chalcopyrite ZnGeAs₂, Asᵢ defect by HSE => E(+/0) - E_VBM 0.56 eV, donor ionization energy (+/0) 0.48 eV, acceptor ionization energy (0/-) 0.73 eV, E_CBM - E(0/-) 0.30 eV
RhPSe (space group P2₁3), V_P defect by DD-RSH-CAM => E(+/0) - E_VBM 0.63 eV, donor ionization energy (+/0) 1.03 eV
GeAsSe (space group C2/m), I_Se defect by DD-RSH-CAM => E(+/0) - E_VBM 0.80 eV, donor ionization energy (+/0) 0.35 eV, acceptor ionization energy (0/-) 1.09 eV, E_CBM - E(0/-) 0.06 eV
WAcTmO₆ (space group P312), W_Tm defect by r²SCAN with HSE06 band edges (remark: further charges may be stable; 4f levels left out) => E(2+/+) - E_VBM 3.37 eV, E_CBM - E(2+/+) 1.30 eV, E(+/0) - E_VBM 3.82 eV, donor ionization energy (+/0) 0.86 eV, acceptor ionization energy (0/-) 4.23 eV, E_CBM - E(0/-) 0.45 eV
TlGeS2 (space group Pnma), interstitial H by HSE => E(+/-) - E_VBM 1.65 eV, E_CBM - E(+/-) 0.46 eV
Zr₃HfO₈ (space group P1), Mn_Hf defect by r²SCAN with HSE06 band edges => E(3+/2+) - E_VBM 0.16 eV, E_CBM - E(3+/2+) 5.38 eV, E(2+/+) - E_VBM 0.34 eV, E_CBM - E(2+/+) 5.20 eV, E(+/0) - E_VBM 0.91 eV, donor ionization energy (+/0) 4.63 eV
Al₂Ga₂As₂O₉ (space group Pbam), vanadium at the arsenic position by r²SCAN with HSE06 band edges => E(-/2-) - E_VBM 4.04 eV, E_CBM - E(-/2-) 0.96 eV
Ba₂NH (space group R3̄m), La_Ba defect by r²SCAN with HSE06 band edges (remark: further charges may be stable) => E(+/0) - E_VBM 1.98 eV
scheelite HfGeO₄, Ge_Hf defect by r²SCAN with HSE06 band edges (remark: further charges may be stable) => E(4+/3+) - E_VBM 0.85 eV
V₂SrO₆ (space group C2/m), Si_V defect by r²SCAN with HSE06 band edges (remark: The perfect crystal gains by a distortion that a defect or a carrier set off in another calculation, so it is probably unstable at 0 K, and these numbers are for the undistorted form) => E(2+/+) - E_VBM 0.76 eV
Al₂Ca₅Sb₆ (space group Pbam), V_Sb defect, site multiplicity 4, Wyckoff letter h, frac. coords 0.02 0.4 0.5 by DD-RSH-CAM => E(+/0) - E_VBM 0.38 eV, donor ionization energy (+/0) 0.24 eV, acceptor ionization energy (0/-) 0.47 eV, E_CBM - E(0/-) 0.15 eV
cubic BAs (space group F4̄3m), Asᵢ defect by DD-RSH-CAM => E(+/0) - E_VBM 0.38 eV, donor ionization energy (+/0) 1.42 eV, acceptor ionization energy (0/-) 0.98 eV, E_CBM - E(0/-) 0.82 eV
RhSbS₃ (space group Pnma), V_Sb defect by HSE => E(-/2-) - E_VBM 0.57 eV, E_CBM - E(-/2-) 0.67 eV, E(2-/3-) - E_VBM 0.61 eV, E_CBM - E(2-/3-) 0.63 eV
AlMg₂AgSe₄ (space group I4̄2m), V_Al defect by HSE (remark: further charges may be stable) => acceptor ionization energy (0/-) 1.32 eV, E_CBM - E(0/-) 1.59 eV
stannite ZnCu₂GeSe₄ (space group I4̄2m), N_Se defect by HSE (remark: further charges may be stable) => acceptor ionization energy (0/-) 0.19 eV, E_CBM - E(0/-) 0.73 eV
Mg₂SiO₄ (space group Fd3̄m), Mgᵢ defect by r²SCAN with HSE06 band edges (remark: further charges may be stable) => E(2+/+) - E_VBM 5.01 eV, E_CBM - E(2+/+) 1.97 eV
a-Si₃N₄, Ru_Si defect, ⟨…⟩ over sites by r²SCAN (remark: the same calculation in HSE06 failed its lab check in oxides; a learned potential made the glass) => E(2+/+) - E_VBM -0.40 eV, E(+/0) - E_VBM 0.26 eV, acceptor ionization energy (0/-) 1.41 eV, E(-/2-) - E_VBM 2.20 eV
In2AsP (space group I-42d), In vacancy by HSE (remark: further charges may be stable) => E(+/3-) - E_VBM 0.83 eV, E_CBM - E(+/3-) 0.08 eV
Tl₃BSe₃ (space group P2₁/m), Hᵢ defect by DD-RSH-CAM => E(+/-) - E_VBM 0.49 eV, E_CBM - E(+/-) 0.81 eV
thortveitite-type In₂Si₂O₇, Oᵢ defect by HSE => E(2+/+) - E_VBM 1.37 eV, E_CBM - E(2+/+) 3.34 eV
rhombohedral LaAlO3 (space group R-3c), Sr on La's site next to interstitial H by PBE0 => E(+/0) - E_VBM 0.46 eV, E(0/2-) - E_VBM 4.88 eV
SnZnSbAs (space group Cc), V_Zn defect by DD-RSH-CAM (remark: further charges may be stable) => E(0/2-) - E_VBM 0.11 eV, E_CBM - E(0/2-) 0.47 eV
Hf₄Ca₃SrO₁₂ (space group Pm), Nb_Hf defect, Wyckoff 2c, x = 0.49, y = 0.25, z = 0.96 by r²SCAN with HSE06 band edges (remark: further charges may be stable) => E(+/0) - E_VBM 4.55 eV, donor ionization energy (+/0) 1.52 eV
BiLaBa₂O₆ (space group C2/m), Mn_Bi defect by r²SCAN with HSE06 band edges (remark: further charges may be stable) => E(2+/+) - E_VBM 0.86 eV, E_CBM - E(2+/+) 2.64 eV, E(+/0) - E_VBM 1.11 eV, donor ionization energy (+/0) 2.39 eV